Simulation summary

When orthorhombic TeO3 in Pnna, No. 52 is calculated with r²SCAN, the elastic stiffness constant C11 is 222 GPa, the elastic stiffness constant C12 is 24.6 GPa, the elastic stiffness constant C13 is 93.8 GPa, the elastic stiffness constant C22 is 97.5 GPa, the elastic stiffness constant C23 is 55.0 GPa and the elastic stiffness constant C33 is 210 GPa.
We ran r²SCAN+rVV10 on trigonal Rb3KNa2Bi2 in P3m1, No. 156 and found that its ΔEf is -0.5 eV per atom.
We ran r²SCAN+rVV10 on orthorhombic K3NbTe2S2 in Fmm2, No. 42 and found that its formation energy relative to the convex hull is 55 meV per atom, its cohesive energy per atom is 3.78 eV per atom, its crystallographic density Dx is 3.24 g/cm^3 and its ΔEf with SOC is -1.191 eV per atom.
When orthorhombic Y3Mg2Au3Zn in Amm2, No. 38 is calculated with r²SCAN, the R(450 nm) is 58 %, the R(550 nm) is 63 %, the R(633 nm) is 59 % and the R(650 nm) is 58 %.